{"compound": "RbKSb2S4", "space_group": "C2", "system": "Ge substituting for Sb (site 2 of 2), 1 in 8", "method": "HSE06 hybrid DFT", "substitution energy [eV]": 0.67}
{"compound": "YSI", "system": "selenium substitutional on sulfur in a sheet, 1-in-12 replacement", "method": "DFT-LDA", "remark": "doubtful: it includes the strain energy of another functional's geometry", "substitution energy [eV]": 0.64}
{"compound": "tetragonal BaIn2Ir4Sn4", "space_group": "I-42m, No. 121", "system": "arsenic substitutional on tin, 1-in-12 replacement", "method": "r²SCAN+rVV10+SOC", "remark": "doubtful: it includes the strain energy of another functional's geometry", "substitution energy [eV]": -0.03}
{"compound": "tetragonal Co3NiSi8", "space_group": "P4/mmm, No. 123", "system": "iron substitutional on cobalt (site 1 of 2), 1-in-12 replacement", "method": "r²SCAN+rVV10", "substitution energy [eV]": 0.90}
{"compound": "tetragonal In2Ga3N5", "space_group": "I-4m2, No. 119", "system": "arsenic substitutional on nitrogen (site 2 of 3), 1-in-25 replacement", "method": "HSE06 hybrid DFT", "remark": "doubtful: it includes the strain energy of another functional's geometry", "substitution energy [eV]": 1.80}
{"compound": "Ca2RuZn3", "space_group": "R-3m", "system": "Sr substituting for Ca, 1 in 8", "method": "optB86b-vdW", "remark": "doubtful: it includes the strain energy of another functional's geometry", "substitution energy [eV]": 0.50}
{"compound": "tetragonal Nb2PtSi2", "space_group": "P4/mbm, No. 127", "system": "cobalt substitutional on platinum, 1-in-6 replacement", "method": "r²SCAN+rVV10", "substitution energy [eV]": 0.86}
{"compound": "HfGe2Si3N8", "space_group": "C2/m", "system": "Ga substituting for Si (6-fold site), 1 in 6", "method": "PET-OMat-S (machine-learned potential)", "substitution energy [eV]": 2.53}
{"compound": "orthorhombic CaAgBi", "space_group": "Cmc21, No. 36", "system": "platinum substitutional on silver, 1-in-8 replacement", "method": "PET-OMAD-S (machine-learned potential)", "substitution energy [eV]": -0.31}
{"compound": "tetragonal La4GeAs2", "space_group": "I-42d, No. 122", "system": "lead substitutional on germanium, 1-in-4 replacement", "method": "HSE06 hybrid DFT", "substitution energy [eV]": 0.53}
{"compound": "rhombohedral Ti2Co3Ni", "space_group": "R-3m, No. 166", "system": "scandium substitutional on titanium, 1-in-8 replacement", "method": "HSE06 hybrid DFT", "remark": "doubtful: it includes the strain energy of another functional's geometry", "substitution energy [eV]": -10.17}
{"compound": "D019 Ti3In", "system": "lead substitutional on titanium, 1-in-18 replacement", "method": "PET-OMAD-S (machine-learned potential)", "substitution energy [eV]": 0.73}